Simulation summary

Q: What does ωB97X-D3(BJ) give for the reactant complex of the gas-phase ligand exchange Mo((CH3)3CN)2(N(CH3)2)2 + BH3 → MoH((CH3)3CN)2(N(CH3)2) + BH2N(CH3)2 (multiplicity = 1)?
A: The Mo-N bond length (bond that breaks during the reaction) is 2.16 Å, the Mayer bond order (MBO) of the Mo–N bond cleaved during the reaction is 0.38, the B-H bond length (bond that breaks during the reaction) is 1.24 Å, the Mayer bond order (MBO) of the B–H bond cleaved during the reaction is 0.82, the distance between the Mo and H atoms that become bonded in the reaction is 2.29 Å and the Mo–H Mayer BO (bond made in the reaction) is 0.14.